Simulation summary

At the HSE06 ΔSCF on r2SCAN+rVV10 geometries level, a surface O atom (bonded to Si, and to V of the adsorbate; accepting an H bond from O; 0.6 Å below the adsorbate-free surface's top heavy atom; one of 2 alike) beside the adsorbed product of the step O-H* + O-VO(OiPr)2* → (O)2VO(OiPr)* + iPrOH (earlier: VO(OiPr)3 binds at O-H and loses OiPr as iPrOH) on amorphous SiO2 surface with OH at an areal density of 4.1 nm⁻² (coverage 0.69 per nm²) (remark: its lab check passed, but had no case like this; one small patch, and a learned potential made the glass; the surface is metastable, as it has a lower form; the product may have lower forms) shows a core-level O 1s binding energy (from the vacuum level of the adsorbate-free surface, calibrated to one measured line) of 537.69 eV and a core-level O 1s binding-energy shift (relative to the substrate's own line) of -0.48 eV.

At the HSE06 ΔSCF on r2SCAN+rVV10 geometries level, an O atom (in C3H9OSi; bonded to Si, and to Hf of the surface) of reacted SiMe3(OH) (split into C3H9OSi (on Hf) and H (on O)) on clean (-111) face of HfO2 in the monoclinic phase (coverage 0.76 per nm²) (remark: its lab check passed, but had no case like this; other products may be lower) shows a core-level O 1s binding energy (from the vacuum level of the adsorbate-free surface, calibrated to one measured line) of 535.16 eV and a core-level O 1s binding-energy shift (relative to the substrate's own line) of -0.32 eV.

At the HSE06 ΔSCF on r2SCAN+rVV10 geometries level, a surface O atom (bonded to H and Zn; accepting an H bond from O; 0.2 Å above the adsorbate-free surface's top heavy atom) beside the adsorbed product of the step O-H* + SnBr4 → O-SnBr3* + HBr on hydroxylated wurtzite ZnO(0001) surface with 5.6 OH per nm² in bridge sites (coverage 0.92 per nm²) (remark: its lab check passed, but had no case like this; the slab has an unscreened polarization field; the slab's own field lowers the top's lines by roughly 0.2 eV against the substrate's; the product may have lower forms) shows a core-level O 1s binding energy (from the vacuum level of the adsorbate-free surface, calibrated to one measured line) of 534.20 eV and a core-level O 1s binding-energy shift (relative to the substrate's own line) of 1.08 eV.